First-principles data

Task: estimate the LAK on r2SCAN geometries result for an O atom (bonded to 2 In, 1 Ga and 1 Zn; 2.39 Å from the defect) at an O vacancy holding one H (charge +1; as H on metal; the missing O was bonded to 1 In, 1 Ga and 1 Zn; nearest metals Ga at 1.6 Å, In at 2.1 Å, Zn at 2.4 Å, Zn at 3.2 Å and Zn at 3.3 Å) in amorphous In-Ga-Zn-O (In:Ga:Zn = 1:1:2) (remark: such values missed their lab check; a learned potential made the glass).
Answer: ¹⁷O quadrupole coupling constant (C_Q) -3.31 MHz